At the DFT (r2SCAN) level, LuCuSSe (C2/m, monoclinic) shows a ρ_calc of 6.877 g/cc, an average nearest-neighbor distance ⟨d_NN⟩ of 2.436 Å, a length of lattice vector a of 14.15 Å, a unit cell dimension b of 3.885 Å, a lattice parameter c of 6.837 Å and a β (conventional cell) of 116.1 degrees. According to DFT (PBEsol), Ti2Fe2Rh2SiAl (P-4m2, tetragonal) has a ρ_calc of 7.705 g/cc, an average nearest-neighbor distance ⟨d_NN⟩ of 2.527 Å, a length of lattice vector a of 4.145 Å, a lattice parameter c of 5.873 Å and a Si-site bond length averaged over the 8 nearest neighbours of 2.524 Å. At the HSE06+D3 level, CaAgTeCl (R-3m, rhombohedral) shows a ρ_calc of 4.905 g/cc, an average nearest-neighbor distance ⟨d_NN⟩ of 2.835 Å, a length of lattice vector a of 4.549 Å, a lattice parameter c of 35.24 Å and a Cl-site bond length averaged over the 3 nearest neighbours of 2.826 Å. According to DFT (PBEsol), HfAu2 (I4/mmm, tetragonal) has a ρ_calc of 17.74 g/cc, an average nearest-neighbor distance ⟨d_NN⟩ of 2.870 Å, a length of lattice vector a of 3.519 Å, a lattice parameter c of 8.651 Å and a Hf-site bond length averaged over the 12 nearest neighbours of 2.986 Å. In the lab, HfAu2 (I4/mmm) shows a = 3.52 Å (MoSi2 type). According to r2SCAN+rVV10, Sn3ZrSSe7 (Cm, monoclinic) has a ρ_calc of 5.502 g/cc, an average nearest-neighbor distance ⟨d_NN⟩ of 2.662 Å, a length of lattice vector a of 25.48 Å, a unit cell dimension b of 3.794 Å, a lattice parameter c of 6.637 Å and a β (conventional cell) of 103.8 degrees. According to DFT (r2SCAN), Sr2Fe3O5 (Cmmm, orthorhombic) (spins antiparallel between neighbouring (100) planes) has a ρ_calc of 5.102 g/cc and an average nearest-neighbor distance ⟨d_NN⟩ of 2.102 Å. At the hybrid DFT (HSE06) level, AgNbN2 (R-3m, rhombohedral) shows a ρ_calc of 7.114 g/cc, an average nearest-neighbor distance ⟨d_NN⟩ of 2.090 Å, a length of lattice vector a of 3.136 Å, a lattice parameter c of 18.81 Å and an Ag-site bond length averaged over the 2 nearest neighbours of 2.094 Å. According to DFT (r2SCAN), MgCdSi2As4 (Fmm2, orthorhombic) has a ρ_calc of 4.331 g/cc and an average nearest-neighbor distance ⟨d_NN⟩ of 2.445 Å. At the DFT (r2SCAN) level, La2Cu2Ag (Immm) shows a ρ_calc of 7.603 g/cc, an average nearest-neighbor distance ⟨d_NN⟩ of 2.773 Å, a length of lattice vector a of 4.609 Å, a unit cell dimension b of 5.484 Å, a lattice parameter c of 8.862 Å and an Ag-site bond length averaged over the 4 nearest neighbours of 2.738 Å. At the DFT (PBEsol) level, PtZnPb2O6 (R3, rhombohedral) (R3 ordered phase, 47% dissimilar pairs) shows a ρ_calc of 9.254 g/cc, an average nearest-neighbor distance ⟨d_NN⟩ of 2.043 Å, a length of lattice vector a of 5.492 Å and a lattice parameter c of 31.78 Å. According to DFT (r2SCAN), La2YAlO6 (I4/m, tetragonal) has a ρ_calc of 6.281 g/cc, an average nearest-neighbor distance ⟨d_NN⟩ of 2.050 Å, a length of lattice vector a of 5.670 Å, a lattice parameter c of 8.055 Å and an Y-site bond length averaged over the 6 nearest neighbours of 2.199 Å. According to hybrid DFT (HSE06), ScGa2InN4 (Pmm2, orthorhombic) has a ρ_calc of 5.628 g/cc, an average nearest-neighbor distance ⟨d_NN⟩ of 2.009 Å, a length of lattice vector a of 3.328 Å, a unit cell dimension b of 6.611 Å, a lattice parameter c of 4.764 Å and an In-site bond length averaged over the 4 nearest neighbours of 2.138 Å. At the DFT (r2SCAN) level, RuNiAg5Al (Pmm2) shows a ρ_calc of 9.604 g/cc, an average nearest-neighbor distance ⟨d_NN⟩ of 2.702 Å, a length of lattice vector a of 4.523 Å, a unit cell dimension b of 5.482 Å, a lattice parameter c of 5.063 Å and an Ag-site bond length averaged over the 12 nearest neighbours of 2.822 Å. At the DFT (r2SCAN) level, TiTa2NbO8 (C222, orthorhombic) shows a ρ_calc of 7.409 g/cc, an average nearest-neighbor distance ⟨d_NN⟩ of 1.987 Å, a length of lattice vector a of 5.637 Å, a unit cell dimension b of 8.886 Å, a lattice parameter c of 5.644 Å and a Ta-site bond length averaged over the 6 nearest neighbours of 2.026 Å. At the r2SCAN+D3(BJ) level, C10H5ClS3 (P-1, triclinic) shows a ρ_calc of 1.701 g/cc, an average nearest-neighbor distance ⟨d_NN⟩ of 1.292 Å, a length of lattice vector a of 3.915 Å, a unit cell dimension b of 7.007 Å, a lattice parameter c of 18.39 Å and a mean distance between the S site and its first-shell neighbors of 1.677 Å. According to r2SCAN+D3(BJ), 2H-TaS2 (P6_3/mmc, hexagonal) has a ρ_calc of 6.937 g/cc, an average nearest-neighbor distance ⟨d_NN⟩ of 2.466 Å, a length of lattice vector a of 3.320 Å, a lattice parameter c of 12.29 Å and a closest interatomic contact involving tantalum of 2.466 Å. In experiments on it, the density is 6.86 g/cm³ (hexagonal) and a = 3.315, c = 12.1 Å (2H(a)). According to DFT (PBEsol), RhAgCu6 (Pmm2, orthorhombic) has a ρ_calc of 9.913 g/cc, an average nearest-neighbor distance ⟨d_NN⟩ of 2.550 Å, a length of lattice vector a of 2.632 Å, a unit cell dimension b of 8.481 Å, a lattice parameter c of 4.443 Å and a Rh-site bond length averaged over the 12 nearest neighbours of 2.587 Å. At the hybrid DFT (HSE06) level, BaCa3Se4 (Cmmm) shows a ρ_calc of 4.131 g/cc, an average nearest-neighbor distance ⟨d_NN⟩ of 3.013 Å, a length of lattice vector a of 8.682 Å, a unit cell dimension b of 12.26 Å, a lattice parameter c of 4.330 Å and a Se-site bond length averaged over the 6 nearest neighbours of 3.068 Å. According to DFT (PBEsol), Pd3Fe7 (C2/m, monoclinic) has a ρ_calc of 9.415 g/cc, an average nearest-neighbor distance ⟨d_NN⟩ of 2.563 Å, a length of lattice vector a of 13.44 Å, a unit cell dimension b of 3.641 Å, a lattice parameter c of 5.229 Å and a β (conventional cell) of 101.7 degrees. According to DFT (r2SCAN), Pb7HgSe7Te (P3m1, trigonal) has a ρ_calc of 6.683 g/cc, an average nearest-neighbor distance ⟨d_NN⟩ of 2.954 Å, a length of lattice vector a of 5.198 Å, a lattice parameter c of 24.75 Å and a Pb-site bond length averaged over the 4 nearest neighbours of 3.006 Å. According to DFT (r2SCAN), Hg4CdS3Se2 (R3m, rhombohedral) has a ρ_calc of 8.800 g/cc, an average nearest-neighbor distance ⟨d_NN⟩ of 2.779 Å, a length of lattice vector a of 3.960 Å, a lattice parameter c of 48.74 Å and a Hg-site bond length averaged over the 6 nearest neighbours of 2.810 Å. According to DFT (r2SCAN), Fe5Al2C3 (R-3m, rhombohedral) has a ρ_calc of 6.029 g/cc, an average nearest-neighbor distance ⟨d_NN⟩ of 2.055 Å, a length of lattice vector a of 2.836 Å, a lattice parameter c of 43.80 Å and a mean distance between the Fe site and its first-shell neighbors of 1.953 Å. According to DFT (r2SCAN), TaCu2Al (P4/mmm) has a ρ_calc of 10.12 g/cc, an average nearest-neighbor distance ⟨d_NN⟩ of 2.575 Å, a length of lattice vector a of 2.867 Å, a lattice parameter c of 6.691 Å and a Ta-site bond length averaged over the 12 nearest neighbours of 2.786 Å. According to DFT (r2SCAN), TiMnPtTl (F-43m) (remark: doubtful) has a ρ_calc of 12.24 g/cc, an average nearest-neighbor distance ⟨d_NN⟩ of 2.808 Å, a length of lattice vector a of 6.484 Å and a Tl-site bond length averaged over the 8 nearest neighbours of 2.808 Å.